Simulation summary

strontium trisulfide (space group No. 41); DD-RSH-CAM; computed E_gap: 2.7 eV